Calculated properties

formula, case, functional, remark, result
amorphous SiO2 with 4.1×10¹⁴ OH/cm², "reaction [CH3O3S]* + HfCp(NMe2)3 → NMe2* + [CH3O3S]Hf(C5H5)(NMe2)2 (HfCp(NMe2)3 = (cyclopentadienyl)tris(dimethylamido)hafnium) at a full inhibitor layer of methanesulfonic acid (bound by MeSO3H + OH* → CH3SO3* + H2O; 3.4 per nm²), less one molecule per cell,, 1.45 nm² surface unit cell, gas-phase pressure of 10 Pa", transition-state theory on ωB97M-V//r²SCAN+rVV10, not checked against measurements; one patch of a glass that a learned potential made; the slab has a lower form; with estimated vibrations, log10 of the rate constant of the reaction from the adsorbed state in s⁻¹ (250 °C) 4.0
amorphous Al2O3 with 7.2×10¹⁴ OH/cm², "reaction PH2(tBu) → PH(tBu)* + H* (PH2(tBu) = (tert-butyl)phosphine), 1.11 nm² surface unit cell, gas-phase pressure of 10 Pa", transition-state theory on ωB97M-V//r²SCAN+rVV10, r2SCAN+rVV10 missed its lab check on sticking probabilities; one patch of a glass that a learned potential made; the slab has a lower form; with estimated vibrations, log10 of the rate constant of the reaction from the adsorbed state in s⁻¹ (250 °C) -11.5
a-Si3N4 surface bearing 4.3 NH2 groups and 4.3 NH groups per nm², "reaction Ru(dmbd)(CO)3 → RuC9H10O3(NH2)* (in which the surface's Si-N bond parts, with what it took from the surface in brackets; Ru(dmbd)(CO)3 = tricarbonyl(2,3-dimethylbutadiene)ruthenium) at a full inhibitor layer of butanal (bound by butanal → C4H8O*; 0.9 per nm²), 1.16 nm² surface unit cell, gas-phase pressure of 10 Pa", transition-state theory on optB88-vdW//r²SCAN+rVV10, not checked against measurements; its edge-sharing tetrahedra may be unusually reactive; one patch of a glass that a learned potential made; the slab has a lower form; with estimated vibrations, log10 of the rate constant of the reaction from the adsorbed state in s⁻¹ (250 °C) -2.2
amorphous HfO2 with 6.7×10¹⁴ OH/cm², "reaction O-[C5H13O2Si]* + MoO2Cl2 → O-MoO2Cl* + [C5H13O2Si]Cl* at a full inhibitor layer of trimethoxy(propyl)silane (bound by Si(nPr)(OMe)3 + H* → SiC5H13O2* + CH4O; 2.5 per nm²), less one molecule per cell,, 1.19 nm² surface unit cell, gas-phase pressure of 10 Pa", transition-state theory on optB88-vdW//r²SCAN+rVV10, not checked against measurements; one patch of a glass that a learned potential made; with estimated vibrations, log10 of the rate constant of the reaction from the adsorbed state in s⁻¹ (400 °C) 1.2